Calculated properties

Crystal, Space group, Method, Result
Al2Cr2V3, R-3m, DFT (r2SCAN), site moments (Cr) 2.28 μB
Ba2In2Sn, C2/m, DFT (r2SCAN), states at Fermi level with spin-orbit coupling 0.39 per eV per atom
Mo2O6Ta, P4_2nm, hybrid DFT (HSE06), calculated least direct gap 1.31 eV
CuSe2SnTeY, Cmcm, r²SCAN+rVV10, hole mass (along a) 0.22 m_e; hole mass (along c) 0.91 m_e; hole mass (along b) 1.4 m_e
Gd2H4S, R-3m, DFT (r2SCAN), mean electron mass 1.20 electron masses
C20H20Cl2N2O4, P-1, r²SCAN+rVV10, hole mass (at 15° from the normal to the ac plane) 2.6 m_e; hole mass (at 15° from c) 8.2 m_e
H3IrSc, Cmcm, DFT (r2SCAN), volume 8.8 Å³ per atom
AlNa4O8V3, C2/m, r²SCAN+U shifted to the HSE06 gap, refractive index at 589 nm (nearly perpendicular to the ab plane) 1.81; refractive index at 589 nm (at 8° from a) 1.96; refractive index at 589 nm (along b) 2.17
Ca3Cu2Si3, Cmcm, DFT (r2SCAN), plasma frequency 3.16 eV; rms Fermi velocity 4.30 ×10⁵ m/s; resistivity times mean free path 22.8 ×10⁻¹⁶ Ω m²; lowest plasma frequency 1.91 eV; highest plasma frequency 4.34 eV; resistivity times mean free path along best axis 13.8 ×10⁻¹⁶ Ω m²
Rb4S12SnU3, Im-3m, r²SCAN+rVV10, mean electron mass 4.10 electron masses
FeHf6Zr2, P-62m, DFT (r2SCAN), nearest neighbours (Hf–Fe) 2.59 Å; nearest neighbours (Hf–Zr) 3.05 Å
AlC2GaZr4, P-6m2, DFT (r2SCAN), plasma frequency 3.83 eV; rms Fermi velocity 5.71 ×10⁵ m/s; resistivity times mean free path 20.0 ×10⁻¹⁶ Ω m²; lowest plasma frequency 1.65 eV; highest plasma frequency 4.54 eV; resistivity times mean free path along best axis 14.5 ×10⁻¹⁶ Ω m²
C7H15F6N2O2P, P2_1, r²SCAN+rVV10, mean electron mass 8.40 electron masses
InLi2Pt, F-43m, DFT (r2SCAN), permittivity at 633 nm (ε1) -13; permittivity at 633 nm (ε2) 5.8
B2Ba2Fe2MgO18P4, P1, r²SCAN+U, hole mass (along a) 18 m_e
ZnInCl5, C2/c, r²SCAN+rVV10, energy of formation -1.38 eV per atom